Simulation summary

1. SnBi4S7 (Cm), -1.5% uniaxial strain along [100]: DFT-PBEsol (remark: doubtful: the gap is so narrow that the bands may be inverted) mean electron mass 0.19 m_e
2. Sr4PbSe5 (I4/mmm, No. 139), at the lattice parameters of Sr4PbS5: LAK mean electron mass 0.21 m_e
3. Li2PdSe2 (Cmc2_1, No. 36): DFT (LDA) (remark: doubtful: the gap is so narrow that the bands may be inverted) mean electron mass 0.48 m_e
4. C16H10ZnN4O2 (P-1, No. 2), +1.2% uniaxial strain parallel to [100]: GAM (remark: doubtful) mean electron mass 5.33 m_e
5. PbGe2Cl6 (C2/m), -3% uniaxial strain along [100]: r2SCAN+rVV10 mean electron mass 0.52 m_e
6. Sc2InGaO6 (R3): DFT-PBEsol mean electron mass 0.42 m_e
7. Cu4Cl2IBr (I-4, No. 82): DFT (LDA) mean electron mass 0.20 m_e
8. Y4S3O4 (Amm2, No. 38), P = 3 GPa: SCAN mean electron mass 0.38 m_e
9. Au3PTe2S2 (Pc, No. 7), at the lattice parameters of Ag3PTe2S2: DFT-PBEsol mean electron mass 0.58 m_e
10. In7GaSe4S4 (P3m1, No. 156), (0001)-plane biaxial strain: -3%: r2SCAN+D3(BJ) mean electron mass 0.20 m_e
11. CsKNa2Zn4P4 (I4mm, No. 107): DFT-PBEsol mean electron mass 0.11 m_e
12. CO2 (carbon dioxide) (Pbcn, No. 60): r2SCAN+D4 mean electron mass 0.72 m_e
13. BaZnO2 (barium zincate) (P3_121, No. 152): DFT-PBEsol mean electron mass 0.37 m_e
14. AuAlGeSe4 (I-4, No. 82): DFT (LDA) mean electron mass 0.10 m_e
15. MgCuGaTe3 (Cm, No. 8): WC mean electron mass 0.08 m_e
16. C8H4As2 (P2_1/c, No. 14): r2SCAN+D4 mean electron mass 1.27 m_e
17. La2Si2O7 (Fd-3m): DFT-PBEsol mean electron mass 0.35 m_e
18. Ag2CdSiS2Se2 (C2), +0.8% uniaxial strain along [010]: r2SCAN+D3(BJ) mean electron mass 0.17 m_e
19. Cs2H2SSe (P-1, No. 2), P = 1.5 GPa: DFT-HSE06 mean electron mass 0.44 m_e
20. TiSiO4 (titanium orthosilicate) (I4_1/a, No. 88), +3% uniaxial strain parallel to [110]: DFT-r2SCAN (remark: doubtful) mean electron mass 3.81 m_e
21. As4SeO7 (P-1): r2SCAN+D3(BJ) mean electron mass 1.20 m_e
22. InB3N4 (Cm): HLE17 mean electron mass 0.41 m_e
23. InRhF6 (R-3, No. 148): MS2 mean electron mass 1.46 m_e
24. SnSSe (P63mc): DFT (LDA) mean electron mass 0.30 m_e